DFT results

DFT-PBEsol gives a neutral v_S center in a sheet of HfS2 (supercell of 36 atoms) a vertical distance between the top and bottom atoms of 3.120 Å, an average displacement of first-nearest-neighbor atoms away from the defect site of 0.381 Å and a maximum change in position of a host atom of 0.381 Å.

DFT-PBE gives a neutral S vacancy in a sheet of WSSe (36-atom cell) a vertical distance between the top and bottom atoms of 3.373 Å, an average displacement of first-nearest-neighbor atoms away from the defect site of -0.026 Å and a maximum change in position of a host atom of 0.096 Å.

DFT-PBE predicts that Al substituting for Ge in a sheet of GeSe2 (8.33% Al) has a vertical distance between the top and bottom atoms of 3.148 Å, an average nearest-neighbor distance at the 4-coordinate dopant site of 2.431 Å and a relative change in area per atom of -0.835 %.

DFT-PBE gives a neutral v_Te center (next to 2 Bi and 1 Sb) in a sheet of BiSbSeTe2 (supercell of 20 atoms) a vertical distance between the top and bottom atoms of 7.180 Å, an average displacement of first-nearest-neighbor atoms away from the defect site of -0.126 Å and a maximum change in position of a host atom of 0.344 Å.

DFT-r2SCAN predicts that a neutral Br-on-Cl antisite (site 2 of 2) in a sheet of Zr4N4Cl3Br (36-atom cell) has a vertical distance between the top and bottom atoms of 5.830 Å, an average displacement of first-nearest-neighbor atoms away from the defect site of 0.005 Å and a maximum change in position of a host atom of 0.036 Å.

DFT-PBEsol predicts that a neutral Bi-on-Sb antisite in a sheet of BiSbTe3 (20-atom cell) has a vertical distance between the top and bottom atoms of 7.485 Å, an average displacement of first-nearest-neighbor atoms away from the defect site of 0.059 Å and a maximum change in position of a host atom of 0.086 Å.

DFT-PBE gives an As_Se center in a sheet of FeSe (doped with 12.5% arsenic) (remark: doubtful) a vertical distance between the top and bottom atoms of 2.834 Å, an average nearest-neighbor distance at the 4-coordinate dopant site of 2.324 Å and a relative change in area per atom of -0.791 %.

DFT (LDA) predicts that a neutral W-on-S antisite (next to 3 W) in a sheet of W2MoS6 (27-atom cell) has a vertical distance between the top and bottom atoms of 3.420 Å, an average displacement of first-nearest-neighbor atoms away from the defect site of 0.035 Å and a maximum change in position of a host atom of 0.134 Å.